With DFT (PBE), we obtain for V3RuOs2Be2 (#5) a magnetization M of 0.00 μB per atom.
Calculations on Zr5FeSb3 (P63/mcm) with r2SCAN meta-GGA yield a magnetization M of 0.00 μB per atom.